Computed values

r²SCAN predicts that a barium-for-lanthanum substitution (BaLa) in Ir3LaB2 [P6/mmm, #191] (16.7% Ba-doped) has a cell parameter a of 5.693 Å, a lattice constant c of 2.980 Å, an avg. dopant–NN distance (20 neighbors) of 3.230 Å and a change in cell volume per atom of 0.049 %.
revPBE gives ZrTi3N4 [Cmmm] a cell volume per atom of 10.5 Å3/atom.
GGA-PBEsol gives the (001) face of B11 AgZr (13.1 Å thin film) an electron work function of 4.06 eV.
r²SCAN gives SrZn5 [P6/mmm] an E_form of -0.23 eV atom⁻¹.
r²SCAN predicts that P substituting for Se (site 3 of 3) in Zn6S2Se3Te [Pm] (1 in 6) has a cell parameter a of 6.928 Å, a cell length b of 3.917 Å, a lattice constant c of 9.831 Å, an avg. dopant–NN distance (4 neighbors) of 2.304 Å and a change in cell volume per atom of -1.360 %.
GGA-PBE predicts that SiGeN2O [P21, #4] has a cell parameter a of 5.409 Å, a cell length b of 5.027 Å and a lattice constant c of 5.429 Å.
HSE06@PBE gives the (11-20) surface of InGaPAs [R3m] (8.3 Å film) an ionization potential of 5.48 eV.
DFT-LDA gives the (11-20) face of Mg4SSe3 [R3m, #160] (8.2 Å thin film) an electron affinity χ of 3.66 eV.
r²SCAN predicts that the (100) surface of MgZnO2 [Cmmm] (3.9 Å film) has a computed band-gap energy of 0.00 eV. Experiment gives Mg0.5Zn0.5O (alloy) a band gap of 4.5 eV (film, metastable solid solution).
GGA-PBEsol predicts that a neutral O vacancy (4-fold site) in ZrO2 [Pca21] (24-atom cell, Zr-rich) has a defect formation energy of 0.70 eV.
revPBE+D3 gives the (010) face of Al2GaInSb4 [Cm, #8] (8.8 Å thin film) an ionization potential of 4.48 eV.
DFT-LDA predicts that the (110) face of AlRu2Nb [P4/mmm, #123] (8.7 Å thin film) has an electron work function of 4.82 eV.